{"compound": "amorphous Si3N4 with 4.3 NH2 and 4.3 NH per nm²", "system": "etch step (*N)2(*NH)SiF + HF(g) + NH3(g) → (*N)(*NH)SiF2 + *NH + NH3(g) (HF breaking the Si-N back bond (to *N), with NH3 as the proton's relay), at the Si that starts bonded to F at 1.61, N at 1.70, N at 1.78 and N at 1.82 Å, whose 1.78 Å bond breaks, 1.16 nm² cell", "method": "r2SCAN+rVV10", "remark": "its edge-sharing tetrahedra may be unusually reactive; one patch of a glass that a learned potential made; one site of one small amorphous model; other bonds change too; the surface is metastable, as it has a lower form", "zero-point correction to the reaction energy (from the separated reactants to the separated products) [eV]": 0.15}